[r²SCAN+rVV10, from the optical spectrum] CoPtO2 (R-3m): plasma frequency ωp of the free electrons = 4.88 eV
[r²SCAN] LiAlBr4 (P21/m): magnetic moment = 0.00 μ_B/atom
[r²SCAN, from the optical spectrum] K2Pt2B (I4cm): plasma frequency ωp of the free electrons = 3.04 eV
[PBE, from the Fermi surface] ReAlSi (P4/mmm): directionally averaged Drude plasma energy = 1.83 eV